DFT results

formula & symmetry & system & method & remark & result \\
\hline
3C-SiC & F-43m & N on C's site next to a vacancy of Si, in its lowest form at each charge & HSE06 & the spin is unsure; not checked against measurements & relaxation volume (charge 0) 0.8 Å³; slope of the formation energy with tensile biaxial strain in the (001) plane (charge 0, minimum over orientations) -29 meV/%; slope of the formation energy with tensile biaxial strain in the (001) plane (charge 0, maximum over orientations) -9 meV/%; slope of the formation energy with tensile strain under uniaxial stress along [110] (charge 0, minimum over orientations) -38 meV/%; slope of the formation energy with tensile strain under uniaxial stress along [110] (charge 0, maximum over orientations) 27 meV/% \\
H-covered 2×2 InP(001) surface & - & reaction Zn(CH3)2(g) + H* → ZnCH3* + CH4(g) (exchange with a surface group; the molecule's C atom bonds to the surface group's H atom, and the rest of the molecule stays on the surface) at a surface P atom, one H on each dimer, 1.39 nm² cell & rev-vdW-DF2//r2SCAN+rVV10 & not checked against measurements & desorption energy of the gaseous product 0.14 eV \\
Si(001)-2×1 with adsorbed H on all spectator sites & - & band of the umbrella of SiH3 bonded to Ge (one mode per cell) at the reacting site after the step SiH3CH3(g) → SiH3* + CH3* (at the two atoms of one dimer (bare Si and bare Ge)), 2.4 nm² cell & rev-vdW-DF2 & not checked against measurements; the product may have lower forms & infrared intensity (per cell, field normal to the surface) 120 km/mol \\
hydroxyl-covered monoclinic HfO$_{2}$(001) with a bridging OH density of 7.6 × 10¹⁴ cm⁻² & - & C atom (bonded to 2 C and N) of intact adsorbed aniline, coverage 0.95 per nm² & HSE06 ΔSCF on r2SCAN+rVV10 geometries & not checked against measurements & core-level C 1s binding-energy shift (relative to C bonded to N and 2 C in gaseous aniline) -0.20 eV \\
amorphous In-Ga-Zn oxide (In:Ga:Zn = 1:1:4) & - & O atom (bonded to 1 In and 3 Zn at 1.92 to 2.27 Å), defect-free, quenched sample 5 & HSE06 on r2SCAN geometries & such values missed their lab check; a learned potential made the glass & quadrupole coupling C_Q of ¹⁷O -2.56 MHz \\
amorphous SiO$_{2}$ with an areal fluorine density of 4.1 atoms/nm² & - & etch step (*O)3SiF + HF(g) + HF(g) → (*O)2SiF2 + *OH + HF(g) (HF breaking the Si-O back bond, with a second HF as the proton's relay), at the Si that starts bonded to F at 1.56, O at 1.61, O at 1.62 and O at 1.64 Å, whose 1.64 Å bond breaks, 1.45 nm² cell & transition-state theory on HSE06-D3(BJ)//r2SCAN+rVV10 with a ωB97M-V cluster correction & r2SCAN+rVV10 missed its lab check on barriers; one patch of a glass that a learned potential made; one site of one small amorphous model; the surface is metastable, as it has a lower form & log10 of the rate constant of crossing the barrier in s⁻¹ (from the adsorbed state, 25 °C) -3.6; log10 of the rate constant of crossing the barrier in s⁻¹ (from the adsorbed state, 250 °C) 3.0; log10 of the rate constant of crossing the barrier in s⁻¹ (from the adsorbed state, 600 °C) 6.5 \\
the reaction Ir(CH2CHCH2)(CO)3* → Ir(CO)3* + CH2CHCH2* on Ir(111) precovered with 5.6 NH per nm² & - & 1.61 nm² cell & RPBE//rev-vdW-DF2 & the layer has a lower arrangement that the search missed; the barrier may be far too high, as the path may not begin at the reactant's lowest pose; the layer rearranges into a higher form than its reference, and a lower one may exist; the search may have missed a lower arrangement of the layer; the barrier may be far too high, as the top wasn't joined to the reactant; no saddle, as the path falls straight to the products & energy of the proposed path's top relative to the gas-phase reactant 0.65 eV \\
saddle point for the gas-phase MoOF$_{4}$ + TiCl$_{4}$ → MoOClF$_{3}$ + TiCl$_{3}$F ligand-exchange reaction & - & singlet path & ωB97X-D3(BJ) & - & Ti-F distance (forming bond) 2.30 Å; Ti-F Mayer bond order (forming bond) 0.16 \\
hydroxyl-terminated α-Al$_{2}$O$_{3}$(0001) at a bridging OH coverage of 15.3 nm⁻² & - & intact adsorbed Al(NMe2)3, coverage 0.73 per nm² & r2SCAN on r2SCAN+rVV10 geometries & - & shift of the vacuum level by the adsorbate (relative to the adsorbate-free surface) 0.66 eV \\
gas-phase reaction Ta(CH$_{3}$)$_{3}$ClI + HI → Ta(CH$_{3}$)$_{3}$I$_{2}$ + HCl & - & - & ωB97M-V//ωB97X-D3(BJ) & - & Eckart tunneling factor at the highest transition state (100 °C) 1.1; Eckart tunneling factor at the highest transition state (200 °C) 1.1; Eckart tunneling factor at the highest transition state (300 °C) 1; Eckart tunneling factor at the highest transition state (400 °C) 1 \\
dangling bond on a Ga atom back-bonded to two Sb and one O, near the interface between Al$_{2}$O$_{3}$ and GaSb(001) terminated by Ga & - & 0.2 Å into the GaSb from interface 1, the upper cation-terminated (001) face of GaSb against Al2O3, total charge 0, reaction: Ga• + H2O → Ga-OH + H & r2SCAN + transition-state theory with a kT/h prefactor & one path at one site in one model; more than one step, with one saddle converged; the released atom ends up bonded, not free; the reactants have a lower arrangement; not checked against measurements & log10 of the zero-point-corrected forward rate per second (at 125 °C) 9.7; log10 of the zero-point-corrected forward rate per second (at 400 °C) 11.3 \\
non-crystalline HfF$_{4}$ & - & reaction Hf(NMe2)3* + F* + Ga(NMe2)3(g) → Hf(NMe2)4* + GaF(NMe2)2(g) at a top Hf atom (originally bonded to 6 F), 1.39 nm² cell & ωB97M-V//r2SCAN+rVV10 & not checked against measurements; a state may be metastable; one site of one small amorphous model & reaction energy of the ligand's uptake 1.49 eV \\